MgZnSe₂(1 0 2) surface [I4̄2d, tetragonal], MgZnSe₂ termination above MgZnSe₂, from the bulk band edges by r2SCAN+rVV10 → IP 6.2 eV
Gd₂(C₃H₂O₆)₃·6H₂O(0001) surface [R32, rhombohedral], Gd termination above 3 O, from the bulk band edges by r2SCAN+rVV10 → IP 7.1 eV
Sr₃MgPtO₆(101̄1) surface [R3̄c, rhombohedral], O termination above SrMg, from the bulk band edges by HSE06 → IP 4.8 eV
CuGaGeTe4 [I-4], (001) surface, ending in 2 Te over CuGe, from the bulk band edges by r2SCAN+rVV10 → IP 5.1 eV